Crystal; Symmetry; Case; Method; Result
RuCoAl12; Amm2; neutral Al vacancy (next to 10 Al and 1 Ru), 28-atom cell; r²SCAN; density of states within about 0.4 eV of the Fermi energy 0.280 states/eV per atom
HfTa₂C₃; I4/mmm, #139; oxygen incorporated on the carbon sublattice (O_C) (next to 4 Hf and 2 Ta), substitution level 1/15; GGA-PBE; density of states within about 0.4 eV of the Fermi energy 0.276 states/eV per atom
ScZr; P3m1; neutral Zr vacancy (site 5 of 5), 40-atom cell; GGA-PBE; density of states within about 0.4 eV of the Fermi energy 1.450 states/eV per atom
Co₄HfZrSi₄; Cmmm, #65; -; GGA-PBE; density of states within about 0.4 eV of the Fermi energy 0.596 states/eV per atom
antiperovskite Sc3InN; Pm-3m; -; r²SCAN; density of states within about 0.4 eV of the Fermi energy 0.442 states/eV per atom
BaNiS₂; P4/nmm, #129; aluminum incorporated on the nickel sublattice (Al_Ni), 12.5% Al-doped; GGA-PBEsol; "density of states within about 0.4 eV of the Fermi energy 0.519 states/eV per atom; spin polarization near EF -3.83 %; total spin moment ms of the cell 1.282 μB; largest single-site spin moment (m_max) 0.243 μB"
Co₃PdGeSi₃; R3, #146; zinc incorporated on the germanium sublattice (Zn_Ge), substitution level 1/4; AM05; density of states within about 0.4 eV of the Fermi energy 0.329 states/eV per atom
PdCo₃Si₈; Cmmm, #65; neutral silicon vacancy defect (v_Si) (next to 4 Co and 6 Si), supercell of 24 atoms; r²SCAN; density of states within about 0.4 eV of the Fermi energy 0.351 states/eV per atom